First-principles data

Crystal & Space group & Method & Calculated band gap [eV] \\
\hline
VBO4 & I41/amd & HSE06 & 2.39 \\